Simulation summary

CGe7Si6 [R3m]
functional: PBEsol
computed electronic band gap: 0.00 eV